Simulation summary

* ZrN in P63/mmc: PBE (remark: doubtful) average Fermi velocity 4.663 10⁵ m/s
* L12 GeNi3 in Pm-3m: LDA average Fermi velocity 1.681 10⁵ m/s
* CoCuNiTi in P4mm, on the lattice of TiCoCuAl: r2SCAN+rVV10 (remark: doubtful) average Fermi velocity 3.395 10⁵ m/s
* rock-salt europium monoxide, +1% uniaxial strain along [111]: LDA average Fermi velocity 1.377 10⁵ m/s, maximum spin magnetic moment on a single atom 6.668 μ_B; vs experimental value: unstrained EuO (rock salt, Fm-3m): ordered moment 6.9 μB (for Eu)
* AgCu2Ni in P4mm: PBE average Fermi velocity 4.669 10⁵ m/s, Drude ħω_p (rms average over x, y and z) 5.675 eV, intraband plasma frequency ωp (E ∥ ab) 5.637 eV, ωp ∥ c 5.752 eV, product of resistivity and electron mean free path, averaged over directions 9.059 10⁻¹⁶ Ω m², resistivity–mean free path product in the basal plane 8.663 10⁻¹⁶ Ω m²
* CHfSiW in Pmmm: PBE (remark: doubtful) average Fermi velocity 5.015 10⁵ m/s
* tin in Pm-3m: LDA average Fermi velocity 13.53 10⁵ m/s
* sulfur in C2/m, at 4.5 GPa: PW91 average Fermi velocity 6.101 10⁵ m/s
* CNNb2 in P4/mmm, +0.75% shear strain between [110] and [001]: PBEsol average Fermi velocity 7.967 10⁵ m/s, E_strained − E_unstrained 0.271 meV atom⁻¹, shear stress τ 1.074 GPa
* Eu2STe in P4/mmm: WC average Fermi velocity 1.307 10⁵ m/s, maximum spin magnetic moment on a single atom 6.803 μ_B
* CuTi in Pm-3m, on the lattice of CuZr: PBEsol average Fermi velocity 2.755 10⁵ m/s, maximum spin magnetic moment on a single atom 0.636 μ_B
* L11 CuNi in R-3m: PBE average Fermi velocity 3.538 10⁵ m/s, maximum spin magnetic moment on a single atom 0.214 μ_B
* silver indium oxide in P4/mmm: PBE+D3(BJ) average Fermi velocity 2.241 10⁵ m/s
* CsCl-type MnV, +5.4% shear strain between [001] and [110]: PBE average Fermi velocity 4.865 10⁵ m/s, E_strained − E_unstrained 10.50 meV atom⁻¹, shear stress τ 5.092 GPa
* cadmium selenide in Fm-3m: PBE average Fermi velocity 4.081 10⁵ m/s, Voigt–Reuss–Hill shear modulus 26.81 GPa, modulus of elasticity (Hill average) 70.09 GPa, elastic tensor component C11 102.3 GPa, elastic tensor component C12 39.69 GPa, elastic tensor component C44 24.16 GPa; vs experimental value: CdSe (P63mc): shear modulus 15.3 GPa, Young's modulus 41 GPa (polycrystal, 298 K)
* CoFe in R-3m: PBEsol average Fermi velocity 2.900 10⁵ m/s, maximum spin magnetic moment on a single atom 2.384 μ_B, total-energy difference E − E_P2/c 56.31 meV atom⁻¹; vs experimental value: CoFe (CuZn type, Pm-3m): ordered moment 3 μB (for Fe, ordered state)